In (Cmcm) was studied in hybrid DFT (HSE06) (remark: doubtful: it includes the strain energy of another functional's geometry), where its relative energy vs. the I4/mmm polymorph equals 5.38 meV per atom.